wurtzite carborundum (starting prototype: wurtzite) was studied in GFN1-xTB (tight binding), where its relative energy vs. the R3m polymorph equals 25.33 meV/atom.